First-principles data

lone Mg adatom at a step of Rh(100) whose edge runs along a close-packed row by r2SCAN+rVV10 (remark: this method missed its lab check on barriers; the program warned about an electronic state; the slab's magnetism may be an artefact) -> hopping barrier on the upper terrace 0.544 eV, hopping barrier along the step's foot 0.370 eV, barrier for descending the step by a hop, from its upper edge 0.964 eV, Ehrlich-Schwoebel barrier by a hop (descent saddle less terrace saddle) 0.525 eV
lone Re adatom at a B-type step edge on the Re(0001) surface by r2SCAN+rVV10 (remark: this method missed its lab check on barriers) -> hopping barrier on the upper terrace 0.505 eV, hopping barrier along the step's foot 0.560 eV, barrier for descending the step by a hop, from its upper edge 1.328 eV, Ehrlich-Schwoebel barrier by a hop (descent saddle less terrace saddle) 0.843 eV, barrier for descending the step by exchange, from its upper edge 0.803 eV, Ehrlich-Schwoebel barrier by exchange (descent saddle less terrace saddle) 0.318 eV
lone Hf adatom at an A-type step edge on the Hf(0001) surface by r2SCAN+rVV10 (remark: this method missed its lab check on barriers; the slab's magnetism may be an artefact) -> hopping barrier on the upper terrace 0.059 eV, hopping barrier along the step's foot 0.697 eV, barrier for descending the step by a hop, from its upper edge 1.799 eV, Ehrlich-Schwoebel barrier by a hop (descent saddle less terrace saddle) 1.614 eV, barrier for descending the step by exchange, from its upper edge 0.727 eV, Ehrlich-Schwoebel barrier by exchange (descent saddle less terrace saddle) 0.542 eV